{"formula": "Ru(CO)2 adsorbed on Ru(0001) with an O precoverage of 11.8 nm⁻²", "case": "1.02 nm² cell", "xc": "rev-vdW-DF2", "shortest Ru(adsorbate)–Ru(surface) bond length [Å]": 2.65, "d_max(Ru-C) within the adsorbate [Å]": 1.86, "d_C–O of the adsorbed species [Å]": 1.15}